When one O2 molecule on isolated monolayer h-BN perforated by a ten-atom, two-ring pore with 8 edge atoms each passivated by one H (faces of the relaxed defect differ, and one is labelled the upper face) is calculated with transition-state theory on RPBE-D3(0) on r²SCAN+rVV10 geometries (remark: not checked against measurements; the molecule can also react with the sheet; rough, by a factor of ten or more; no tunnelling), the log10 of the rate of crossing the barrier through the sheet in s⁻¹ (per opening, from the gas at 1 bar, 25 °C) is 7.1 and the log10 of the rate of crossing the barrier through the sheet in s⁻¹ (per opening, from the gas at 1 bar, 400 °C) is 6.9.